Calculated properties

Task: estimate the r2SCAN result for W3Mn3B4 in Amm2.
Answer: elongation of the equilibrium crystal shape 1.02, equilibrium crystal shape (ECS) flatness 1.09, mean surface energy of the equilibrium morphology 3.091 J/m^2 and E$_f$ of a 5 nm nanoparticle -0.153 eV per atom